Calculated properties

optB86b-vdW run on C6 Si5 Sn1 [P3m1] (remark: doubtful: it includes the strain energy of another functional's geometry) finished: formation energy = -0.02 eV per atom
MACE-MPA-0 (machine-learned potential) run on As1 Pd1 Re1 [P-62m] (remark: doubtful: it relaxed to a cell whose proportions differ from the given one's by over 8%) finished: formation energy = 0.28 eV per atom
WC run on Ag2 Cu1 Pd3 Sn2 [Pmm2] (remark: doubtful: it includes the strain energy of another functional's geometry) finished: formation energy = -0.26 eV per atom
DFT-PBE run on K1 Mo2 S6 [Fd-3m] finished: formation energy = -0.38 eV per atom
DFT-PBEsol run on Cu1 In1 Pd1 [P3m1] (remark: doubtful: it includes the strain energy of another functional's geometry) finished: formation energy = -0.28 eV per atom
DFT-PBE run on As2 Ga1 In3 P2 [R3m] finished: formation energy = -0.24 eV per atom
PET-OMat-S (machine-learned potential) run on TiWSi4 [Amm2] finished: formation energy = -0.25 eV per atom
DFT-PBEsol run on N6 Nb3 Ta2 Zr1 [Cm] finished: formation energy = -1.39 eV per atom
DFT-r2SCAN run on Al1 Ga1 In2 O6 [Cm] finished: formation energy = -2.18 eV per atom
PBE+U run on Mg1 Mn4 O9 [P4/n] finished: formation energy = -1.75 eV per atom
DFT-PBE run on YNi9Cd2 [P63/mmc] finished: formation energy = -0.16 eV per atom
DFT-r2SCAN run on Al2 N1 P1 [P-4m2] finished: formation energy = -0.87 eV per atom
rev-vdW-DF2 run on V2WMoO8 [P-6m2] finished: formation energy = -2.17 eV per atom
rev-vdW-DF2 run on C1 Ge2 Sn1 Zr2 [P3m1] finished: formation energy = 0.16 eV per atom
PBE+D3(BJ) run on Mo1 S8 Ta1 W2 [P3m1] finished: formation energy = -1.02 eV per atom
rSCAN run on Cr2 Hf1 Mo4 Nb1 [P4/mmm] (remark: doubtful: it includes the strain energy of another functional's geometry) finished: formation energy = 0.15 eV per atom
PBE+U run on F6 Na1 Ni1 Sn1 [P321] finished: formation energy = -2.57 eV per atom
DFT-PBEsol run on Al1 Bi1 Ga1 N1 [Pmm2] finished: formation energy = -0.09 eV per atom
DFT-PBE run on Ca1 Ni2 Se4 [Fd-3m] finished: formation energy = -0.49 eV per atom
DFT-r2SCAN run on As2 Ga1 In1 [P3m1] finished: formation energy = -0.39 eV per atom
PET-OMat-S (machine-learned potential) run on Hf2Ti5N7 [C2/m], C2/m order with 48% unlike pairs finished: formation energy = -1.78 eV per atom
PBE+U run on pyrochlore Lu2V2O7 finished: formation energy = -3.27 eV per atom
DFT-PBE run on Al2 Ge2 O5 [P-3m1] (remark: doubtful: it includes the strain energy of another functional's geometry) finished: formation energy = -1.70 eV per atom
DFT-PBEsol run on Al5PAs4 [Cm] finished: formation energy = -0.46 eV per atom